DFT results

| crystal | symmetry | case | method | total magnetic moment per atom [Bohr magnetons per atom] |
|---|---|---|---|---|
| LuO3V perovskite(001) surface | - | 10.3 Å thick layer | rMS-RPBEl | 0.40 |
| GdRuSi(100) surface | P4/nmm | 4.2 Å thick layer | r2SCAN | 2.52 |
| GdPPt | - | film with its surfaces parallel to the (11-20) planes, thickness ~10 Å, Y replacing the outermost Gd atoms | PBEsol | 1.41 |
| TiMoCo3Pt3 | P-4m2 | - | r2SCAN | 0.50 |